formula  theory  index of refraction calculated with HSE06  Δn (HSE06)
chalcopyrite CuBS2  HSE06, on the structure from r2SCAN, of the electrons alone, at long wavelengths  2.624  0.038